DFT (PBEsol) run on D03 Fe3Ga (Fm-3m) finished: DOS near EF (about ±0.4 eV) = 0.995 states/eV per atom, spin polarization near the Fermi level = -24.27 %, maximum local spin moment = 2.410 Bohr magnetons; vs lab value: ordered moment 2.18 μB (for Fe, 298 K, site D)
DFT (r2SCAN) run on lanthanum gold arsenide (La3Au2As4) (C2/m) finished: DOS near EF (about ±0.2 eV) = 0.283 states/eV per atom
DFT (r2SCAN) run on titanium vanadium oxide (TiV3O6) (R3m), magnesium atom occupying a vanadium lattice site (Mg_V) (site 1 of 3), 1 in 9 (remark: doubtful) finished: spin polarization near the Fermi level = -0.76 %, total spin moment per cell = 4.173 Bohr magnetons, maximum local spin moment = 1.435 Bohr magnetons
OFR2 run on tantalum niobium platinum silicide (TaNb3Pt4Si4) (Pm) finished: calculated energy gap = 0.00 eV
r2SCAN+SOC run on intermetallic VZn3Ga3 (R-3m) finished: volume = 15.5 Å^3/atom
B1WC run on Pb2Ca2SbBiS (I4mm) finished: calculated energy gap = 1.16 eV
PET-MAD-S 1.6 (machine-learned potential) run on InGa3AsSb3 (R3m), neutral hydrogen interstitial defect (H_i), 32-atom cell, from the pure elements finished: defect formation energy = 0.92 eV
hybrid DFT (HSE06) run on LaPd7 (Fm-3m), Zr substituting for La, 1 in 4 finished: energy of substitution = -0.27 eV